{"formula": "antipolar o-Hf₀.₅Zr₀.₅O₂ (100) film (Pbca, freestanding, 6 cation layers thick)", "case": "indexed on a 10.0 × 5.2 × 5.1 Å cell, Hf and Zr in alternate planes, with 2 H2O taken up on each face per 27 Å² cell", "xc": "one-shot HSE06 on r2SCAN+rVV10 orbitals and geometries", "remark": "the same calculation in r2SCAN+rVV10 missed its lab check", "surface energy σ (mean of both faces, relative to the crystal and free H2O at 0 K) [J m⁻²]": -0.03, "adsorption energy per H₂O relative to the bare film (negative if favorable) [eV]": -1.558}
{"formula": "CCC* → C2* + C* on Al/Ir-terminated IrAl(110)", "xc": "RPBE//rev-vdW-DF2", "remark": "not checked against measurements", "reaction energy for separately adsorbed reactants and products [eV]": 0.13}
{"formula": "8-cation-layer free-standing (2̄01) slab of C2/m θ-Al₂O₃", "case": "indexed on a 11.8 × 2.9 × 5.6 Å cell, bare", "xc": "r2SCAN+rVV10", "remark": "not checked against measurements", "average bond distance in metal layer 1 counting inward from the surface (mean of top and bottom) [Å]": 1.828, "average bond distance in metal layer 2 counting inward from the surface (mean of top and bottom) [Å]": 1.836, "average bond distance in metal layer 3 counting inward from the surface (mean of top and bottom) [Å]": 1.847, "average bond distance in metal layer 4 counting inward from the surface (mean of top and bottom) [Å]": 1.852}
{"formula": "diamond cubic Si", "sg": "Fd-3m", "case": "interstitial Ca, net spin 1 μB at charge +1 and 2 μB at charge 0", "xc": "HISS", "remark": "the spin is unsure; depends on the cell's size; such values missed their lab check", "free-to-bound emission linewidth at 0 K (hole capture in charge state 0) [eV]": 0.06}